DFT results

compound  system  functional  energy required to deform the sheet [eV]
single Mg atom on Te-deficient freestanding monolayer 1H-MoTe₂, one Te atom removed from the top surface  at the transition state for passing through  r2SCAN+rVV10  3.52